| Formula | System | Method | Remark | Mo–O bond length [Å] | Minimum Mo–Mo bond length [Å] | Maximum bond distance r_max(Mo–Mo) [Å] | d(Mo–O_ads) [Å] |
|---|---|---|---|---|---|---|---|
| Mo(110) surface with a 1/2 ML (2×1) oxygen overlayer in threefold sites | surface Mo atom (bonded to O and 10 Mo, and to O of the adsorbate; 1.1 Å below the adsorbate-free surface's top heavy atom) beside reacted 2,2,6,6-tetramethyl-3,5-heptanedione (enol) (split into C11H19O2 (on Mo) and H (on O)), at a coverage of 0.55/nm² | r2SCAN+rVV10 | other products may be lower | 2.09 | 2.58 | 3.20 | 2.27 |